Computed values

The (010) surface of TaNiPd4Au4 (Cmmm) (no spin) was studied in DFT (PBEsol), where its surface energy equals 1.03 J/m².

The (01-11) surface of MgTiTa2N4 (P-3m1) was studied in DFT (r2SCAN), where its surface energy equals 2.28 J/m².

Within DFT (r2SCAN), a (210)-oriented surface of Os₂HfSc (Fm3̄m, #225) is found to have a surface energy of 2.83 J/m².

A (211)-oriented surface of sulvanite-type copper vanadium selenide was studied in DFT (r2SCAN) (remark: may be polar), where its surface energy equals 0.65 J/m².

The (100) surface of CoNiSi2 (P21) (no spin) was studied in DFT (r2SCAN), where its surface energy equals 1.36 J/m².

The (110) surface of BiTa8Nb7O40 (Cm) was studied in DFT (r2SCAN) (remark: may be polar), where its surface energy equals 0.82 J/m².

The (100) surface of Sn7Nb12O44 (P-1) was studied in DFT (r2SCAN), where its surface energy equals 1.10 J/m².

A (010)-oriented surface of Cs₂GeCl₄ (Fmm2, #42) was studied in r2SCAN+rVV10, where its surface energy equals 0.15 J/m².

A (011̄5)-oriented surface of OsRe₃Zr₂ (R3̄, #148) was studied in DFT (r2SCAN), where its surface energy equals 2.98 J/m².

Within DFT (r2SCAN), a (101̄0)-oriented surface of Hf₂GeB₂ (P6₃/mmc, #194) is found to have a surface energy of 2.36 J/m².

A (112̄8)-oriented surface of Sr₂LiSbTe (P6₃/mmc, #194) was studied in r2SCAN+rVV10, where its surface energy equals 0.71 J/m².

Within DFT (r2SCAN), a (001)-oriented surface of Al₂CS (P4̄m2, #115) is found to have a surface energy of 1.30 J/m².

Within DFT (r2SCAN), a (101̄)-oriented surface of PtZn₂O₄ (P2₁/m, #11) is found to have a surface energy of 1.36 J/m².

The (110) surface of Mg3CdV4F16 (Imm2) was studied in r2SCAN+U, where its surface energy equals 0.82 J/m².

Within DFT (r2SCAN), the (310) surface of Sb2SiO5 (Cmc21) is found to have a surface energy of 0.06 J/m².

Within DFT (r2SCAN), a (0001)-oriented surface of alpha-hexacelsian (barium aluminosilicate) is found to have a surface energy of 0.66 J/m².

A (110)-oriented surface of AlGaRu₂ (Fm3̄m, #225) was studied in DFT (r2SCAN), where its surface energy equals 2.18 J/m².

The (40-1) surface of HfNb11N20 (Pm) was studied in DFT (r2SCAN), where its surface energy equals 1.01 J/m².

Within DFT (r2SCAN), a (0001)-oriented surface of Ta₂Ti₅N₈ (R3̄m, #166) is found to have a surface energy of 0.63 J/m².

Within DFT (r2SCAN), a (101̄1)-oriented surface of Bi₃Au₅ReSb₃As₆ (P3̄, #147) (remark: perhaps lowered by a distortion) is found to have a surface energy of 0.40 J/m².

The (10-11) surface of BiGeSbO6 (P312) was studied in DFT (r2SCAN), where its surface energy equals 0.94 J/m².

Within DFT (r2SCAN), the (100) surface of Ba8Ca3HgSe4O24 (Pm-3m) (remark: may be polar) is found to have a surface energy of 0.98 J/m².

A (101)-oriented surface of Ca₂Li₃PN₄ (P2₁, #4) was studied in DFT (r2SCAN), where its surface energy equals 0.98 J/m².

Within r2SCAN+rVV10, a (101̄2)-oriented surface of anti-NiAs-type rhodium monoboride is found to have a surface energy of 2.32 J/m².